crystal & symmetry & case & method & remark & result \\
\hline
Bi$_{2}$IrTe$_{6}$V & No. 139 & - & r2SCAN+rVV10 & - & E$_{f}$ -0.02 eV per atom \\
Ge$_{3}$Zr$_{5}$ & No. 140 & - & r2SCAN & - & net magnetic moment μ 0.00 μB per atom \\
ScMoBe4 & P63/mmc & - & r2SCAN & - & E$_{f}$ -0.09 eV per atom \\
SbAs & C2/m & (100) surface & r2SCAN+D4 & - & work function Φ 4.18 eV \\
PdTe$_{4}$ & No. 53 & - & r2SCAN+rVV10 & - & net magnetic moment μ 0.00 μB per atom \\
N$_{6}$Sc$_{5}$Y & No. 12 & - & HSE06 & - & computed band gap 0.95 eV \\
ZnGaAlO4 & P3m1 & - & r2SCAN & - & cell volume per atom 10.1 Å3/atom \\
Fe$_{2}$Nd$_{2}$O$_{3}$Se$_{2}$ & No. 139 & - & HSE06 & 4f levels left out & computed minimum vertical gap between the valence and conduction bands 3.00 eV \\
GaLi$_{2}$Sc & No. 216 & - & r2SCAN & - & modulus of rigidity (G) 36 GPa; Young's modulus (Y) 86 GPa \\
Cu$_{2}$O$_{4}$Zn$_{3}$ & No. 121 & - & r2SCAN & - & density ρ 5.88 g cm⁻³; energy relative to competing phases 151 meV/atom; cohesive energy (E$_{coh}$) 3.73 eV per atom \\
Ca$_{3}$Cu$_{4}$O$_{7}$ & No. 65 & - & r2SCAN+U & - & largest atom-resolved magnetic moment 0.59 μB; μ$_{0M}$ 0.00 T \\
Na7In2IO10 & C2/m & - & HSE06 & - & computed band gap 3.12 eV \\
Al$_{9}$Fe$_{6}$Ge & No. 99 & - & PBEsol & - & compression modulus 165 GPa \\
NiNb2N4 & C2/c & - & r2SCAN & - & E$_{f}$ -0.67 eV per atom \\
Ba$_{3}$MgO$_{4}$ & No. 129 & - & r2SCAN & - & density ρ 5.59 g cm⁻³; energy relative to competing phases 37 meV/atom; cohesive energy (E$_{coh}$) 5.17 eV per atom \\
CrO$_{32}$Pt$_{8}$S$_{7}$ & No. 81 & - & HSE06 & - & computed band gap 1.74 eV \\
CuSiW & No. 164 & - & r2SCAN & - & net magnetic moment μ 0.00 μB per atom \\
CuMoN$_{4}$Zr$_{2}$ & No. 194 & - & r2SCAN & - & cell volume per atom 12.5 Å3/atom \\
C15 HfFe2 & Fd-3m & - & r2SCAN & - & modulus of rigidity (G) 97 GPa; Young's modulus (Y) 241 GPa \\
MnNi$_{2}$ & No. 139 & (1 0 2) surface & r2SCAN & - & surface energy 2.18 J/m^2 \\
HfSSe$_{2}$ & No. 11 & (1 0 1) surface & r2SCAN+rVV10 & - & surface energy 0.36 J/m^2 \\
LiV2OF7 & P-4c2 & - & r2SCAN+U+rVV10 & - & E$_{f}$ -2.92 eV per atom \\
Bi$_{3}$HfPbPt$_{4}$Y$_{3}$ & No. 23 & - & r2SCAN & - & net magnetic moment μ 0.00 μB per atom \\
Cr$_{2}$P$_{3}$V & No. 193 & - & r2SCAN & - & net magnetic moment μ 0.00 μB per atom \\